beta-NaFeO2-type MgSiN2 (100), 8.0 Å slab by DFT-PBE -> surface energy σ 1.8 J/m2
BaZrS3 in P3m1, (11-20) surface, 6.7 Å film by DFT-PBEsol -> electron affinity 3.6 eV